First-principles data

DFT (PBEsol) gives the band of the rock of CH3 bonded to Si (the highest in wavenumber of 3 such; 3 modes per cell) at the reacting site before the step O-SiMe3* + ZrCl4 → O-ZrCl3* + SiMe3Cl (earlier: SiMe3(NMe2) binds at O-H and loses NMe2 as HNMe2) on hydroxylated α-cristobalite SiO2(101) (single silanols, 4.9 OH/nm²) (simulation cell of 1.6 nm²) (remark: not checked against measurements; rough, from few k-points) an IR band intensity per simulation cell (sum over both field directions parallel to the surface) of 370 km/mol. r2SCAN+rVV10 gives the band of the bend of OH bonded to three Ru (mixed with the antisymmetric Ru-O stretch of OH bonded to three Ru; 2 modes per cell) at the reacting site after the step H2O → OH* + H* (H2O dissociates at a bond to H) on Ru(0001) (clean) (simulation cell of 1.0 nm²) (remark: not checked against measurements; the product may have lower forms) an I_IR per cell (E ⊥ surface) of 0.0 km/mol. DFT (PBEsol) gives the band of the C-H stretch of CH3 bonded to N (mixed with the antisymmetric C-H stretch of CH3 bonded to N; the higher in wavenumber of 2 such; one mode per cell) at the reacting site after the step HfCp(NMe2)3 → Hf(C5H5)(NMe2)2* + NMe2* on clean p(2×2)-reconstructed Si(100) surface with asymmetric dimers (simulation cell of 1.2 nm²) (remark: not checked against measurements; the product may have lower forms; rough, from few k-points) an IR band intensity per simulation cell (sum over both field directions parallel to the surface) of 71 km/mol. r2SCAN+rVV10 predicts that the band of the bend of OH bonded to two Hf and Mo (the higher in wavenumber of 2 such; one mode per cell) at the reacting site after the step N-H* + MoO2Cl2 → N-MoO2Cl* + HCl on aminated monoclinic HfO2(001) with 3.8 bridging NH2 and 3.8 bridging OH per square nanometre (simulation cell of 1.1 nm²) (remark: not checked against measurements; the product may have lower forms) has an I_IR per cell (E ⊥ surface) of 0.4 km/mol. rev-vdW-DF2 gives the band of the antisymmetric deformation of CH3 bonded to Ir (mixed with the umbrella of CH3 bonded to N; antisymmetric deformation of CH3 bonded to Si; 2 modes per cell) at the reacting site after the step SiMe3* → SiMe2* + Me* (earlier: SiMe3(NMe2) dissociates at its bond to NMe2) on Ir(111) (clean) (simulation cell of 1.0 nm²) (remark: not checked against measurements; the product may have lower forms) an I_IR per cell (E ⊥ surface) of 1.3 km/mol. DFT (PBEsol) gives the band of the antisymmetric deformation of CH3 bonded to C (6 modes per cell) at the reacting site before the step O-SiH2(NHtBu)* + H2O → O-SiH2(OH)* + tBuNH2 (earlier: SiH2(NHtBu)2 binds at O-H and loses NHtBu as tBuNH2) on amorphous InGaZnO4 with 6.9 OH per nm² (1.2 nm² cell) (remark: not checked against measurements; one small patch, and a learned potential made the glass; rough, from few k-points) an IR band intensity per simulation cell (sum over both field directions parallel to the surface) of 14 km/mol. r2SCAN+rVV10 gives the band of the symmetric N-H stretch of NH2 bonded to two Mo (one mode per cell) at the reacting site before the step NH2* → NH* + H* (earlier: NH2 is adsorbed alone) on Mo(110) (clean) (simulation cell of 1.1 nm²) (remark: not checked against measurements) an I_IR per cell (E ⊥ surface) of 1.7 km/mol. rev-vdW-DF2 gives the band of the bend of OH bonded to Hf and two Zr (the lower in wavenumber of 2 such; one mode per cell) at the reacting site after the step O-H* + O-HfCl3* → (O)2HfCl2* + HCl (earlier: HfCl4 binds at O-H and loses Cl as HCl) on hydroxylated (-111)-oriented monoclinic ZrO2 surface with 4.5 × 10¹⁴ bridging OH/cm² (simulation cell of 1.3 nm²) (remark: not checked against measurements; the product may have lower forms) an I_IR per cell (E ⊥ surface) of 11 km/mol. rev-vdW-DF2 predicts that the band of the N-H stretch of hydrogen-bonded NH bonded to two Si (one mode per cell) at the reacting site after the step N-H* + SiPh(OMe)3 → N-SiPh(OMe)2* + MeOH on NH2/NH-terminated β-Si3N4(0001) (6.0 NH2 nm⁻², 6.0 NH nm⁻²) (simulation cell of 1.5 nm²) (remark: not checked against measurements; the product may have lower forms) has an I_IR per cell (E ⊥ surface) of 69 km/mol. rev-vdW-DF2 predicts that the band of the skeletal bend at CH bonded to two C and Ru (the lower in wavenumber of 2 such; 2 modes per cell) at the reacting site after the step RuCp2 → Ru(C5H5)* + C5H5* on Ta(110) (clean) (simulation cell of 1.2 nm²) (remark: not checked against measurements; the product may have lower forms) has an I_IR per cell (E ⊥ surface) of 0.0 km/mol. r2SCAN+rVV10 gives the band of the symmetric C-H stretch of CH3 bonded to C (one mode per cell) at the reacting site after the step EtSH → SEt* + H* (EtSH dissociates at a bond to H) on W(110) (clean) (simulation cell of 1.1 nm²) (remark: not checked against measurements; the product may have lower forms) an I_IR per cell (E ⊥ surface) of 4.2 km/mol. DFT (PBEsol) predicts that the band of the O-H stretch of hydrogen-bonded OH bonded to two Al (one mode per cell) at the reacting site before the step Ru(dmbd)(CO)3 → Ru(dmbd)(CO)2* + CO (dmbd = 2,3-dimethylbutadiene) on OH-terminated α-Al2O3(0001) with 15.3 bridging OH nm⁻² (simulation cell of 1.4 nm²) (remark: not checked against measurements) has an I_IR per cell (E ⊥ surface) of 0.2 km/mol.